BPd2 (space group Pnnm), 600 K
functional: DFT (r2SCAN)
remark: metallic, and in good metals electrons carry most of the heat; by r2SCAN, their part is 65 W/(m K) at 300 K; the lattice part leaves out scattering by electrons, so may be too high
phonon thermal conductivity: 2.2 W/(m·K)
lattice thermal conductivity κ_l in the absence of isotopic disorder: 2.2 W/(m·K)
lattice thermal conductivity κ_L for 100 nm grains: 1.9 W/(m·K)
lattice contribution to the thermal diffusivity: 0.69 mm²/s
isochoric heat capacity per unit volume: 3.11 MJ/(m³ K)
heat-capacity-weighted anharmonic phonon linewidth as a percentage of frequency: 7.3

BiLaO6Sr2 (space group P21/c), electrons as charge carriers
functional: r2SCAN+SOC
peak relaxation-time-normalized power factor at 300 K with S at least 100 μV K⁻¹ in absolute value: 5.5 ×10¹⁰ W/(m K² s)

Ba5O21Tm8Zn4 (space group I4/m)
functional: DFT (r2SCAN)
avg. on-site spring constant k of Ba: 110 N/m
avg. on-site spring constant k of Tm: 251 N/m
avg. on-site spring constant k of Zn: 180 N/m
avg. on-site spring constant k of O: 152 N/m

O6SrWZr (space group P-31c), 300 K
functional: DFT (r2SCAN)
median free path ℓ of the phonons that carry heat: 18 nm
median group speed of heat-conducting phonon modes: 2.4 km/s
median τ of heat-carrying phonons: 6.9 ps

O8W2Zr (space group P213)
functional: hybrid DFT (HSE06)
optical permittivity ε_opt: 3.18
optical index n: 1.78
birefringence Δn: 0.000
normal-incidence reflectivity from ε_∞: 0.079
electronic polarizability α_e: 19.6 Å³ per formula unit

Ba2NiN2 (space group I4/mmm), at 300 K
functional: DFT (r2SCAN)
grain-interior phonon thermal conductivity parallel to a at 100 nm grain size: 2.5 W/(m·K)
single-grain lattice thermal conductivity κ_l (b axis, 100 nm grain): 2.5 W/(m·K)
phonon thermal conductivity in the c direction inside one 100 nm grain: 2.7 W/(m·K)

As6O11Sr2 (space group P1)
functional: DFT (r2SCAN)
remark: signs depend on the cell's orientation
r21: -0.45 pm/V
r63: 0.43 pm/V
r53: -0.39 pm/V
r51: 0.33 pm/V
r31: -0.20 pm/V
r52: 0.13 pm/V

B2 AlRu (space group Pm-3m)
functional: DFT (r2SCAN)
√⟨u²⟩ per Cartesian component for Ru at 298 K: 0.059 Å
√⟨u²⟩ per Cartesian component for Al at 298 K: 0.070 Å